Simulation summary

Q: What does SevenNet-l3i5 (machine-learned potential) give for a freestanding sheet of Cr2Si2Te5S (remark: doubtful: the cell and its end members may not have kept one structure)?
A: The energy of mixing from CrSiTe3 and CrSiS3 as such sheets is 24.16 meV/atom.